{"compound": "CrCo4Ga3", "space_group": "P4/mmm", "system": "at 16 GPa", "method": "LDA", "net magnetization [μ_B/atom]": 0.4, "experimental value": "CoCr0.25Ga0.75 (alloy) at ambient pressure: saturation moment per atom = 0.35 μB (0 K, quenched, bulk magnetic measurements)"}
{"compound": "CoPtNi", "space_group": "P3m1", "method": "r2SCAN", "net magnetization [μ_B/atom]": 1.0}
{"compound": "Hg2Mn6S7Se", "space_group": "#156", "method": "r2SCAN", "remark": "not the ground state", "net magnetization [μ_B/atom]": 1.9}
{"compound": "Rh2O3(II)-type Fe2O3", "system": "-2.25% (100) biaxial strain", "method": "PBEsol", "net magnetization [μ_B/atom]": 0.4, "experimental value": "unstrained Fe2O3 (γ, spinel with vacant octahedral sites, Fd-3m): saturation moment per atom = 0.495 μB (per Fe8/3O4 formula unit)"}
{"compound": "Ba2LuRuO6", "space_group": "Fm-3m", "method": "HSE06", "net magnetization [μ_B/atom]": 0.3}
{"compound": "FePbGe", "space_group": "#46", "method": "PBEsol", "net magnetization [μ_B/atom]": 0.5}
{"compound": "Y2FeC2", "space_group": "C2/m", "system": "+3% biaxial strain in the (001) plane", "method": "PBEsol", "net magnetization [μ_B/atom]": 0.1}
{"compound": "Hg2Mn2STe3", "space_group": "Pmmm", "method": "GAM", "net magnetization [μ_B/atom]": 1.2}
{"compound": "CrRu2Ni9", "space_group": "#123", "method": "OFR2", "net magnetization [μ_B/atom]": 0.9}
{"compound": "VTaSe4", "space_group": "#13", "method": "HISS", "net magnetization [μ_B/atom]": 0.3}
{"compound": "RuPtCoAl3", "space_group": "#99", "system": "-3% (001) biaxial strain", "method": "PBEsol", "net magnetization [μ_B/atom]": 0.0}
{"compound": "CoPtPdCu", "space_group": "#216", "method": "AM05", "net magnetization [μ_B/atom]": 0.6}